Calculated properties

Within DD-PBE0 on HSE06 geometries, interstitial W in zinc-blende GaAs (F-43m) (charge +1, spin 1/2, about C3v symmetry, nucleus: As with 4 Ga at 2.48 to 2.59 Å and 1 W at 2.78 Å, 2.78 Å from the atom with the most spin, mean of 3 alike) is found to have an eQV_zz/h at the ⁷⁵As nucleus of 30.7 MHz and an atomic spin population (Voronoi partitioning) of 0.052 electrons.